DFT results

α-cristobalite SiO2(101) with 4.9 single silanols per nm², reaction O-H* + AlMe2(OiPr) → O-AlMe2* + iPrOH (first ligand exchange), 1.63 nm² cell; HSE06-D3(BJ)//r2SCAN+rVV10 (remark: not checked against measurements); adsorption energy prior to reaction (negative values indicate binding): -1.61 eV; energy of the separated products relative to the separated reactants: -0.86 eV; energy of the separated products relative to the separated reactants for the best site identified: -1.16 eV; reaction energy from isolated reactants to adsorbed products (before desorption): -2.17 eV; E_des of the gas-phase product: 1.31 eV
Si(110):H with one H bonded to each outermost Si, reaction Si-H* + MoO2Cl2 → Si-MoO2Cl* + HCl (ligand exchange on a hydrogen-ended surface), 1.25 nm² simulation cell; r2SCAN+rVV10 (remark: not checked against measurements); adsorption energy prior to reaction, negative for binding: -0.34 eV; overall reaction energy, from separated reactants to separated products: 0.81 eV; reaction energy from separated reactants to adsorbed products, before desorption: 0.63 eV; desorption energy of the gas-phase product: 0.18 eV